Calculated properties

Calculations on 2H-germanium (+3.6% biaxial strain in the (10-10) plane) with GGA-PBEsol yield an energy relative to the unstrained cell of 27.59 meV/atom and a mean in-plane stress, positive in tension of 4.967 GPa. Calculations on a nanosheet of PtZrSSe<sub>3</sub> with GGA-PBE (remark: doubtful) yield an ionization energy of 5.38 eV. Calculations on a nanosheet of GeSb<sub>2</sub>SeTe<sub>3</sub> (-2.4% biaxial strain in its plane) with HSE (remark: doubtful: the step to a band edge, which was taken from another method's bands, may not hold here) yield an ionization energy of 4.97 eV. With PET-OMat-S (machine-learned potential), we obtain for Ca3Ag3P2As in P-6 an elastic constant C44 of 39.66 GPa, a Poisson's ratio (Hill average) of 0.250, a longitudinal speed of sound in a polycrystal of 4.711 km/s, a transverse speed of sound in a polycrystal of 2.719 km/s and an elastic Debye temperature of 327.1 K. Calculations on SnZn<sub>2</sub>SiO<sub>6</sub> in R3, no. 146 (+1% biaxial strain in the (11-20) plane) with r²SCAN yield a mean electron effective mass of 0.27 m_e. Calculations on Mg<sub>2</sub>Co<sub>3</sub>Fe<sub>3</sub>C<sub>2</sub> in P4mm, no. 99 with BLYP yield a computed band gap of 0.00 eV. With WC, we obtain for tetragonal Ba122 in I4/mmm, no. 139 a density of states within about 0.2 eV of the Fermi level of 0.678 states/eV per atom. With GGA-PBE, we obtain for HfZr2Ti2N5 in R-3m a density of states within about 0.2 eV of the Fermi level of 0.356 states/eV per atom. With GGA-PBE, we obtain for Ba2In2O5 in Ima2 (+1.5% uniaxial strain along [001], other dimensions held) an energy relative to the unstrained cell of 1.592 meV/atom and a uniaxial stress, positive in tension of 2.105 GPa. With GGA-PBEsol, we obtain for LaCsSi<sub>4</sub> in Pmmm, no. 47 a density of states within about 0.2 eV of the Fermi level of 0.314 states/eV per atom. Calculations on PdCuAgCo in P3m1, no. 156 (+1.6% biaxial strain in the (0001) plane) with GGA-PBE yield a density of states within about 0.4 eV of the Fermi level of 0.793 states/eV per atom, a spin polarisation near the Fermi level of -59.99 % and a largest spin moment on one atom of 1.846 μB. Calculations on SnPbPSb in R3m, no. 160 with PET-MAD-S 1.6+D3(BJ) (machine-learned potential) (remark: without LO-TO splitting) yield a highest zone-center phonon frequency of 360 cm-1.